Calculations on AgAu4 intermetallic (C2/m) with DFT-r2SCAN yield a permittivity at 633 nm (ε1) of -12 and a permittivity at 633 nm (ε2) of 1.9.